Calculated properties

nickel grain boundary diffusion in fcc aluminum at the Σ9 (221)[11̄0] symmetric tilt GB by RPBE (remark: the same calculation in r2SCAN missed its lab check) -> relative stability of substitutional Ni (energy above the lowest-energy Ni state there) 0.34 eV, relative stability of the Ni_Al–V_Al pair (energy above the most stable Ni state there) 0.50 eV, energy difference between the Ni interstitial or interstitialcy and the most stable state of Ni there 0.00 eV
grain-boundary diffusion of Ni along the (112̄4)[11̄00] symmetric tilt boundary of hcp Ru by r²SCAN (remark: this method missed its lab check) -> relative stability of substitutional Ni (energy above the lowest-energy Ni state there) 0.00 eV, relative stability of the Ni_Ru–V_Ru pair (energy above the most stable Ni state there) 1.39 eV, energy difference between the Ni interstitial or interstitialcy and the most stable state of Ni there 0.25 eV